Computed values

Formula  Space group  Case  Method  ΔE_sub [eV]
Ba2CuGa7  Cmm2  In_Ga (site 2 of 5), sublattice concentration 1/21  PBEsol  0.3
ordered Ba0.75Ca0.25Mg  P4/mmm  In_Mg (9-fold site), sublattice concentration 1/16  PET-OMat-S (machine-learned potential)  -0.9